First-principles data

Task: estimate the WC result for rhombohedral Ru4VSc3 [R-3m, rhombohedral] (-0.75% biaxial strain in the (0001) plane).
Answer: D(E) averaged from about 0.2 eV below to about 0.2 eV above E_F 0.581 states/eV per atom